Computed values

formula  symmetry  case  method  frequency below which heat is carried (50%) [cm-1]  frequency below which heat is carried (90%) [cm-1]
rhombohedral CrMoF6  #148  evaluated at temperature T = 600 K  r2SCAN+U  67  202